First-principles data

[r²SCAN] unsaturated bond on a Si atom bonded to three O atoms, close to the interface of SiO₂ on Si₀.₇₅Ge₀.₂₅(110) strained to match Si, 4.3 Å into the a-SiO₂ from interface 2 (remark: one site in one model; the same calculation in HSE06 missed its lab check): transition level above valence band of Si0.75Ge0.25 (+1/0) = 0.29 eV
[r²SCAN] interstitial hydrogen near the interface of a HfO₂/SiO₂ stack on Si₀.₇₅Ge₀.₂₅(001) strained to the Si lattice, site in Si₀.₇₅Ge₀.₂₅, distance to interface 4 = 0.4 Å, lower (001) face next to SiO₂, q = +1: bound to 2 Si, q = -1: bound to 1 Si (remark: one site in one model; a metastable level in HSE06; the same calculation in HSE06 missed its lab check): transition level above valence band of Si0.75Ge0.25 (+1/0) = 0.44 eV